HSE06 ΔSCF gives a Si atom (bonded to 4 Si at 2.31 to 2.47 Å; 0.0 Å from the defect's centre; 0.5 Å into the Si from the Si/SiO2 interface at the channel's upper face) at a Si dangling bond (backed by three Si) (charge -1; 0.5 Å into the Si from the Si/SiO2 interface at the channel's upper face) in a stack of Si(001)/nitrided SiO2/HfO2 stack (remark: atoms' shifts narrowly missed their lab check; one small model of the interface; the frozen core made Si's shifts 12% too large in test molecules) a Si 2p core-level shift relative to the same atom in the defect-free structure of -0.65 eV.

r2SCAN ΔSCF on HSE06 geometries gives a Si atom (bonded to 3 C at 2.00 to 2.02 Å; 0.0 Å from the defect's centre; 0.5 Å into the 4H-SiC from the interface at the Si face (0001) of 4H-SiC) at a Si dangling bond (backed by three C) (charge -1; 0.5 Å into the 4H-SiC from the interface at the Si face (0001) of 4H-SiC) in a stack of nitrided SiO2 film on the polar 4H-SiC surfaces (remark: atoms' shifts narrowly missed their lab check; one small model of the interface; the frozen core made Si's shifts 12% too large in test molecules) a Si 2p core-level shift relative to the same atom in the defect-free structure of -2.11 eV.

PBEsol ΔSCF on r2SCAN geometries predicts that an Al dopant on a Si site in 4H-SiC [P63mc] (4H polytype, charge -1, on the Si site with 4 C at 1.89 to 1.90 Å, atom: Si with 4 C at 1.85 to 1.90 Å, 3.1 Å from the defect) (remark: such values missed their lab check; the frozen core may make Si's shifts 10 to 20% too large) has a Si 2p core-level shift relative to the same site in the perfect crystal of -0.48 eV and a Si 2p XPS chemical shift vs. the mean of all silicon sites in the defect-free crystal of -0.46 eV.

HSE06 ΔSCF predicts that the mean line of the regular Si atoms inside the amorphous SiO2 on the channel's upper face in a stack of Al2O3/SiO2 bilayer on (001) silicon (remark: one small model of the interface; the frozen core made Si's shifts 12% too large in test molecules; includes this model's interface dipole) has a Si 2p CLS vs. mean BE inside the Si of 3.85 eV.

PBEsol ΔSCF on HSE06 geometries predicts that a Si atom (bonded to 1 H at 1.70 Å and 4 Si at 2.34 to 2.51 Å; bonded to the added H; 9.1 Å into the Si from the interface) at interstitial H (charge -1; 8.1 Å into the Si from the interface) in a stack of Si3N4 on (001) silicon (remark: atoms' shifts narrowly missed their lab check; one small model of the interface; the frozen core made Si's shifts 12% too large in test molecules) has a Si 2p core-level shift relative to the same atom in the defect-free structure of -0.41 eV, an initial-state term of ΔEB(Si 2p) relative to the same atom in the defect-free model of -0.42 eV and a final-state component of the Si 2p CLS vs. the same atom in the defect-free cell of 0.01 eV.

HSE06 ΔSCF on r2SCAN geometries predicts that a P dopant on a Ge site adjacent to a P dopant on a Si site in zinc-blende SiGe (an ordered alloy, charge 0, atom: Si with 1 P at 2.26 Å and 3 Ge at 2.38 to 2.42 Å, 2.3 Å from the defect) (remark: such values missed their lab check; one k-point can split like atoms by about 0.3 eV; the frozen core may make Si's shifts 10 to 20% too large) has a Si 2p core-level shift (CLS) referenced to the ideal bulk crystal of 0.32 eV.

r2SCAN ΔSCF on HSE06 geometries gives a Si atom (bonded to 4 O at 1.59 to 1.61 Å; 6.1 Å into the amorphous SiO2 from the interface) in a stack of SiO2 on Si0.5Ge0.5(001) strained to Si (remark: atoms' shifts narrowly missed their lab check; one small model of the interface; the alloy is an ordered stand-in; the frozen core made Si's shifts 12% too large in test molecules; includes this model's interface dipole) a silicon 2p binding energy minus its average over the interior of the Si0.5Ge0.5 of 4.17 eV.

PBEsol ΔSCF on r2SCAN geometries predicts that a Si dopant on a B site adjacent to a N-site vacancy in c-BN (charge -2, atom: Si with 3 B at 1.94 Å and 3 N at 2.04 Å, part of the defect) (remark: such values missed their lab check; the frozen core may make Si's shifts 10 to 20% too large) has a Si 2p binding energy minus that of silicon substituting for boron in charge state +1 of -5.85 eV.

HSE06 ΔSCF gives a Si atom (bonded to 4 O at 1.58 to 1.64 Å; 5.3 Å into the amorphous SiO2 from the interface) in a stack of a-Hf0.5Zr0.5O2-coated a-SiO2 (remark: atoms' shifts narrowly missed their lab check; one small model of the interface; the frozen core made Si's shifts 12% too large in test molecules) a Si 2p binding energy shift relative to the average inside the amorphous SiO2 of 0.00 eV.

HSE06 ΔSCF on r2SCAN geometries predicts that interstitial As in c-Si (charge -1, atom: Si with 1 As at 2.26 Å and 3 Si at 2.29 to 2.37 Å, 2.3 Å from the defect) (remark: such values missed their lab check; one k-point can split like atoms by about 0.3 eV; the frozen core may make Si's shifts 10 to 20% too large) has a Si 2p core-level shift (CLS) referenced to the ideal bulk crystal of -0.79 eV.

PBEsol ΔSCF on r2SCAN geometries gives a Br dopant on an O site in quartz (SiO2) [P3221] (charge +1, atom: Si with 3 O at 1.58 to 1.59 Å and 1 Br at 2.30 Å, 2.3 Å from the defect) (remark: such values missed their lab check; the frozen core may make Si's shifts 10 to 20% too large) a Si 2p core-level shift (CLS) referenced to the ideal bulk crystal of 1.35 eV.

HSE06 ΔSCF gives a Si atom (bonded to 1 H at 1.47 Å and 3 O at 1.61 to 1.66 Å; bonded to the added H; 1.6 Å into the amorphous SiO2 from the interface) at an O vacancy with added 2 H (charge +2; 1.0 Å into the amorphous SiO2 from the interface) in a stack of a-SiO2-coated a-InGaZnO4 (remark: atoms' shifts narrowly missed their lab check; one small model of the interface; includes a wider rearrangement of the stack; the frozen core made Si's shifts 12% too large in test molecules) a Si 2p core-level shift relative to the same atom in the defect-free structure of 0.00 eV.

r2SCAN ΔSCF on HSE06 geometries gives the mean line of the regular Si atoms inside the amorphous SiO2 in a stack of SiO2 on (110) silicon (model 2) (remark: one small model of the interface; the frozen core made Si's shifts 12% too large in test molecules; includes this model's interface dipole) a Si 2p CLS vs. mean BE inside the Si of 4.12 eV.

PBEsol ΔSCF on HSE06 geometries gives a Si atom (bonded to 1 O at 1.60 Å and 3 N at 1.71 to 1.76 Å; 1.1 Å into the amorphous Si3N4 from the interface) in a stack of SiO2-covered Si3N4 (model 2) (remark: atoms' shifts narrowly missed their lab check; one small model of the interface; the frozen core made Si's shifts 12% too large in test molecules) a Si 2p binding energy shift relative to the average inside the amorphous Si3N4 of 0.24 eV, an initial-state contribution to the Si 2p core-level shift relative to the mean line inside the amorphous Si3N4 of 0.01 eV and a final-state part of the Si 2p CLS (vs. a-Si3N4 interior mean) of 0.23 eV.

HSE06 ΔSCF gives a Si atom (bonded to 4 O at 1.59 to 1.65 Å; 1.9 Å into the amorphous SiO2 from the interface) in a stack of a-Al2O3-coated a-SiO2 (remark: atoms' shifts narrowly missed their lab check; one small model of the interface; the frozen core made Si's shifts 12% too large in test molecules) a Si 2p binding energy shift relative to the average inside the amorphous SiO2 of -0.24 eV.

PBEsol ΔSCF on HSE06 geometries predicts that a Si atom (bonded to 4 O at 1.61 to 1.64 Å; 2.9 Å into the amorphous SiO2 from the Si/SiO2 interface at the channel's upper face) in a stack of Hf0.5Zr0.5O2/SiO2 bilayer on (001) silicon (remark: atoms' shifts narrowly missed their lab check; one small model of the interface; the frozen core made Si's shifts 12% too large in test molecules; includes this model's interface dipole) has a Si 2p CLS vs. mean BE inside the Si of 3.66 eV, an initial-state ΔBE(Si 2p) vs. mean line in the Si interior of 1.70 eV and a Si 2p binding-energy shift due to final-state effects (reference: average line inside the silicon) of 1.96 eV.